First-principles data

At the HSE level, Sc<sub>Hf</sub>–V<sub>O</sub> in monoclinic HfO<sub>2</sub> in P2<sub>1</sub>/c (defect charge +2, S = 1/2, O position (3 × Hf, d<sub>avg</sub> = 2.08 Å), ~C1 point symmetry) shows a total hafnium spin population of -0.02 electrons, a total oxygen spin population of 1.03 electrons and a total scandium spin population of -0.01 electrons.
At the DD-PBE0 on HSE06 geometries level, Si<sub>Hf</sub>–Si<sub>Hf</sub> in HfO<sub>4</sub>Zr in Pc (polar orthorhombic phase, alternating Hf/Zr (001) layers, charge state +1, S = 1/2, approximately C1 symmetry) (remark: a lower, rearranged state exists) shows a total hafnium spin population of 0.00 electrons, a total oxygen spin population of 1.03 electrons, a total silicon spin population of -0.02 electrons and a total zirconium spin population of -0.01 electrons.